Computed values

| compound | symmetry | method | compression modulus [GPa] |
|---|---|---|---|
| orthorhombic AuCuInPd | Pmmm, #47 | PET-OMat-S (machine-learned potential) | 123 |